At the LDA (VWN) level, NbSeS in P-3m1 (P-3m1 order with 25% unlike pairs) shows a N(E) within ~0.4 eV of E<sub>F</sub> of 0.554 states/eV per atom.
At the SCAN+rVV10 level, CaMgPb<sub>2</sub>P<sub>4</sub> in No. 40 shows a N(E) within ~0.4 eV of E<sub>F</sub> of 0.250 states/eV per atom.
According to WC, Ge5Se5S in Cm has a N(E) within ~0.4 eV of E<sub>F</sub> of 0.399 states/eV per atom.
At the MVS level, ZrTi<sub>7</sub>S<sub>8</sub> in No. 187 (remark: doubtful: the average over energy may be far from the value at the Fermi level itself, and can even change the other way) shows a N(E) within ~0.4 eV of E<sub>F</sub> of 0.248 states/eV per atom.
At the DFT-HSE06 level, Si<sub>5</sub>S<sub>6</sub> in No. 12 (+1.6% uniaxial strain along [100]) shows a N(E) within ~0.4 eV of E<sub>F</sub> of 0.232 states/eV per atom.
According to DFT-r2SCAN, Sc2Co2Ge3 in Cmcm has a N(E) within ~0.4 eV of E<sub>F</sub> of 0.642 states/eV per atom.
At the rSCAN level, Lu<sub>2</sub>Os<sub>2</sub>O<sub>7</sub> in No. 227 (remark: doubtful: the run may have ended in a false, metastable or unconverged electronic or spin state) shows a N(E) within ~0.4 eV of E<sub>F</sub> of 0.676 states/eV per atom, a degree of spin polarisation around E<sub>F</sub> of 10.49 % and a largest atomic spin magnetic moment of 0.145 Bohr magnetons.
According to DFT-PBEsol, MnNi<sub>2</sub> in No. 11 (+3% uniaxial strain along [100], other dimensions held) has a N(E) within ~0.4 eV of E<sub>F</sub> of 1.291 states/eV per atom, a largest atomic spin magnetic moment of 2.891 Bohr magnetons, an E<sub>strain</sub> of 8.207 meV per atom and a longitudinal stress in uniaxial tension (+) or compression (−) of 7.836 GPa.
According to r2SCAN+SOC, La<sub>12</sub>In<sub>3</sub>Al in No. 123 has a N(E) within ~0.4 eV of E<sub>F</sub> of 1.167 states/eV per atom.
According to DFT-HSE06, TaAg3Al2 in P63/mmc has a N(E) within ~0.4 eV of E<sub>F</sub> of 0.329 states/eV per atom.
According to DFT-r2SCAN, Ca4Fe4P4CN3 in I4mm has a N(E) within ~0.4 eV of E<sub>F</sub> of 0.392 states/eV per atom.
According to MN15-L, Nb3WSi2C6 in P3m1 has a N(E) within ~0.4 eV of E<sub>F</sub> of 0.419 states/eV per atom.